monoclinic TaZrTe4 in #12; r2SCAN+rVV10; interband ε2 (0.5 eV): 21; interband ε2 (0.75 eV): 19; interband ε2 (1 eV): 16; interband ε2 (1.25 eV): 14; interband ε2 (1.5 eV): 8.5; interband ε2 (2 eV): 6.2
rhombohedral HfBiTe in #166; r2SCAN+rVV10; interband ε2 (3 eV): 7.7; interband ε2 (5 eV): 8.7
Hf3Pd4P3 in Pnma; r2SCAN meta-GGA; interband ε2 (3 eV): 16; interband ε2 (5 eV): 8.8
tetragonal Ga12InMg3 in #123; r2SCAN meta-GGA; interband ε2 (0.5 eV): 208; interband ε2 (0.75 eV): 157; interband ε2 (1 eV): 121; interband ε2 (1.25 eV): 66; interband ε2 (1.5 eV): 40; interband ε2 (2 eV): 19